YMgAl [P-62m]; HSE06+SOC; intrinsic carrier density at 300 K 4.1e+20 cm⁻³; intrinsic carrier density at 600 K 4.5e+20 cm⁻³; intrinsic carrier density at 900 K 5.3e+20 cm⁻³
BaFe2Se3 [Pmc2_1], at 300 kelvin; r2SCAN+rVV10; a-axis κ_ph within one 100 nm crystallite 0.91 W/(m·K); b-axis κ_ph within one 100 nm crystallite 0.37 W/(m·K); lattice thermal conductivity along the c axis within a single 100 nm grain 0.30 W/(m·K)
Ca2HfTiO6 [P2_1/c], mobile holes (h⁺); HSE06+SOC; (PF/τ)_max (300 K) 9.7 ×10¹⁰ W/(m K² s); (PF/τ)_max (600 K) 25 ×10¹⁰ W/(m K² s); (PF/τ)_max (900 K) 33 ×10¹⁰ W/(m K² s)
Ca3PI3 [I4_132], at 600 kelvin; r2SCAN+rVV10; phonon frequency at 50% of cumulative κ_lat (grain size 100 nm) 28 cm⁻¹; phonon frequency at 90% of cumulative κ_lat (grain size 100 nm) 75 cm⁻¹
alumina [C2/m], at 300 kelvin; r²SCAN; lattice thermal conductivity along the a axis 30 W/(m·K); lattice contribution to the b-axis thermal conductivity 35 W/(m·K); κ_ph ∥ c 22 W/(m·K) [lab value: Al2O3 (corundum, R-3c): thermal conductivity 0.3 W/(cm K) (in the basal plane, 298 K); Al2O3 (α, corundum, R-3c): thermal conductivity 33 W/(m K) (single crystal, along c, undoped)]
klockmannite copper(II) selenide [P6_3/mmc], mobile holes (h⁺); r2SCAN+SOC (remark: The undoped crystal's own electrons and holes change the coefficient by 10 μV/K or more up to 10²¹ per cm³ at 300 K, up to 10²¹ at 600 K and up to 10²¹ at 900 K, and the second set's often at heavier doping and lower temperature too. Those values hang on the overlap, and on giving electrons and holes the same relaxation time. r2SCAN can close a real gap); thermoelectric power at 600 K and a carrier density of 1e+18 cm⁻³ 16 μV/K; thermoelectric power at 600 K and a carrier density of 1e+19 cm⁻³ 16 μV/K; thermoelectric power at 600 K and a carrier density of 1e+20 cm⁻³ 16 μV/K; thermoelectric power at 600 K and a carrier density of 1e+21 cm⁻³ 14 μV/K
h-BN [P63/mmc]; r2SCAN and r2SCAN+rVV10; highest polar longitudinal optical phonon frequency 1620 cm⁻¹ [lab value: BN (cubic, F-43m): zone-centre LO phonon 1305 cm⁻¹ (zero-pressure intercept of linear pressure fit, Raman spectroscopy)]
Eu(SeO3)Cl [Pnma]; r²SCAN (remark: without LO-TO splitting); ω_max(Γ) 846 cm⁻¹
GdZnPO [R-3m]; r²SCAN; 1D u_rms(Gd) at 0 K 0.031 Å; 1D u_rms(Zn) at 0 K 0.046 Å; 1D u_rms(P) at 0 K 0.048 Å; 1D u_rms(O) at 0 K 0.056 Å
MgZnO2 [I-42d], at 300 kelvin; r²SCAN; cubic force at classical thermal amplitudes (% of harmonic) 20; percent of heat-carrying phonon scattering due to four-phonon processes 5; percentage of lattice thermal conductivity from wave-like tunnelling 1
K5Pr4Si4O16F [I-4]; r²SCAN (remark: without LO-TO splitting); ω_max(Γ) 944 cm⁻¹
ZnNiFe4O8 [R3m]; r2SCAN+U and HSE06 (remark: signs depend on the cell's orientation); piezoelectric constant e15 -0.06 C/m²; piezoelectric constant e22 0.15 C/m²; piezoelectric constant e31 -0.05 C/m²; piezoelectric constant e33 0.22 C/m²